Crystal	Space group	Case	Method	Result
Y2Zr2N3	R-3m	rich: N	r2SCAN	surface energy γ of the lowest-energy face in its most stable termination at the nitrogen-rich limit 1.19 J m-2
delta′-Ti2N	I41/amd	-	r2SCAN	surface energy γ of the lowest-energy face in its most stable termination at the nitrogen-rich limit 2.06 J m-2; work function of the most stable termination of the lowest-energy surface in the N-rich limit 3.58 eV
HfTaN	P4/nmm	-	r2SCAN	surface energy γ of the lowest-energy face in its most stable termination at the nitrogen-rich limit 1.58 J m-2; work function of the most stable termination of the lowest-energy surface in the N-rich limit 1.83 eV
Ti4NbN4	I4/m	-	r2SCAN	surface energy γ of the lowest-energy face in its most stable termination at the nitrogen-rich limit 1.64 J m-2; work function of the most stable termination of the lowest-energy surface in the N-rich limit 2.91 eV
Ti4N5	I4/m	-	r2SCAN	surface energy γ of the lowest-energy face in its most stable termination at the nitrogen-rich limit 1.07 J m-2; work function of the most stable termination of the lowest-energy surface in the N-rich limit 3.46 eV
ordered Hf1.5Zr0.5N	C2/m	-	r2SCAN	surface energy γ of the lowest-energy face in its most stable termination at the nitrogen-rich limit 1.77 J m-2; work function of the most stable termination of the lowest-energy surface in the N-rich limit 3.93 eV
Sc2ZrN	Immm	-	r2SCAN	surface energy γ of the lowest-energy face in its most stable termination at the nitrogen-rich limit 1.39 J m-2; work function of the most stable termination of the lowest-energy surface in the N-rich limit 3.27 eV
Hf3N2	C2/m	-	r2SCAN	surface energy γ of the lowest-energy face in its most stable termination at the nitrogen-rich limit 1.68 J m-2; work function of the most stable termination of the lowest-energy surface in the N-rich limit 2.51 eV